| Compound | Case | Functional | Remark | Result |
|---|---|---|---|---|
| monolayer NbOBr2 in the NbOI2 structure | under -1% biaxial strain, relaxed from a polar initial structure | r2SCAN+rVV10 | not checked against measurements | shortest Nb-O distance (Nb with 6 neighbors) 1.85 Å; longest Nb-O distance (Nb with 6 neighbors) 1.98 Å; shortest Nb-Br distance (Nb with 6 neighbors) 2.59 Å; longest Nb-Br distance (Nb with 6 neighbors) 2.67 Å |
| monolayer NbOCl2 in the NbOI2 structure | under -1% biaxial strain, relaxed from a polar initial structure | r2SCAN+rVV10 | not checked against measurements | shortest Nb-O distance (Nb with 6 neighbors) 1.84 Å; longest Nb-O distance (Nb with 6 neighbors) 1.99 Å; shortest Nb-Cl distance (Nb with 6 neighbors) 2.44 Å; longest Nb-Cl distance (Nb with 6 neighbors) 2.52 Å |